Simulation summary

orthorhombic CuNi2Mo (Pmmn) / r²SCAN / density 9.69 g/cm³ / energy above competing phases 111 meV/atom / cohesive energy 4.63 eV/atom / states at Fermi level 0.68 per eV per atom
orthorhombic Pt5Sr3Ba (Pbcm) / r²SCAN / density 9.87 g/cm³ / energy above competing phases 9 meV/atom / cohesive energy 4.90 eV/atom / states at Fermi level 0.31 per eV per atom
monoclinic Al3CoFe (C2/m) / r²SCAN / volume 12.1 Å³ per atom
V2ZnB3 (Cmcm) / PBEsol / net magnetic moment 0.00 μB per atom
orthorhombic VLi5P3 (Imm2) / r²SCAN / formation energy -0.76 eV per atom
trigonal CdCaSe2 (P3m1) / r²SCAN / net magnetic moment 0.00 μB per atom
monoclinic Pd13Ni3Te2 (C2/m) / r2SCAN+DMFT at 600 K with a fixed double counting, paramagnetic / paramagnet's gap by DMFT 0.0 eV / largest instantaneous local moment along one axis by DMFT 1.07 μB / paramagnet's largest lasting local moment along one axis by DMFT 0.67 μB
monoclinic MoPtO5(001) surface (P21/c) / r²SCAN / surface energy 0.90 J/m²
tetragonal Ni3BaSe4 (I-42m) / r²SCAN / largest atomic moment 0.82 μB / magnetisation 0.06 T / size of the spin polarisation at Fermi level 16 % / lead of parallel spins over the best other order 8 meV per magnetic atom
orthorhombic Al3LuO6 (Pca21) / r²SCAN / volume 10.3 Å³ per atom
monoclinic BiMo2O10(10-1) surface (P21/m) / r2SCAN+rVV10 / surface energy 0.26 J/m²
Cr3SiTe4 (Cmmm) / r²SCAN / density 4.65 g/cm³ / energy above competing phases 278 meV/atom / cohesive energy 3.17 eV/atom / states at Fermi level 0.27 per eV per atom
trigonal SnInBSe5 (P3) / r2SCAN+rVV10 / density 5.57 g/cm³ / energy above competing phases 40 meV/atom / cohesive energy 3.64 eV/atom / states at Fermi level 0.07 per eV per atom
tetragonal TiMnN (P4/nmm) / r²SCAN / density 5.81 g/cm³ / energy above competing phases 90 meV/atom / cohesive energy 5.44 eV/atom / states at Fermi level 0.52 per eV per atom
AuTaWTe5 (P63mc) / r2SCAN+rVV10 / volume 26.4 Å³ per atom
monoclinic VBi2O4 (P21/c) / r2SCAN+U+rVV10 / volume 15.7 Å³ per atom